Calculated properties

CoFeSi₂ in C2/m, No. 12; optPBE-vdW; density of states N(E) averaged over approximately EF ± 0.4 eV 0.549 states/eV per atom; spin polarization near the Fermi level 40.50 %; highest spin moment of any atom 0.602 μ_B
NiPb₂F₆ in P3̄, No. 147; rVV10; Debye temperature from elastic constants 262.6 K
Cu3Te2 in P-3m1; DFT (PBEsol) (remark: without LO-TO splitting); top zone-centre optical mode 184 cm-1
BiSrBS₄ in C2/m, No. 12, +1.2% biaxial strain in the (100) plane; DFT (r2SCAN); cell length a 14.37 Å; unit cell dimension b 6.274 Å; cell parameter along the c axis 7.683 Å; D_calc 4.279 g/cm3; average nearest-neighbor distance ⟨dNN⟩ 2.190 Å; d_min(B–first shell) 1.797 Å
Cu₂NiMn in I4̄m2, No. 119; LAK; net magnetic moment μ 1.09 Bohr magnetons per atom
CaMgC3 in Pmn21; DFT-LDA (remark: doubtful: the cell isn't fully relaxed); volume 14.1 Å³/atom
GaCu₃Ti₂ in P4/mmm, No. 123; revTPSS; volume 13.6 Å³/atom
CdZnMgSe₃ in P1, No. 1; LDA+U; me* 0.12 m0
La4Pd3PtBi4 in P-43m; DFT (r2SCAN); lowest optical phonon frequency at Γ (imaginary shown as negative) 60.19 cm-1
V3In in Pm-3n; DFT (PBEsol); volume 14.7 Å³/atom
PbB₂HfO₆ in R3̄, No. 148; MACE-MPA-0 (machine-learned potential); lowest optical phonon frequency at Γ (imaginary shown as negative) 61.45 cm-1
Ga₄InP₃As₂ in R3m, No. 160, +1.5% uniaxial strain along [11-20]; hybrid DFT (HSE06) (remark: without LO-TO splitting); top zone-centre optical mode 383 cm-1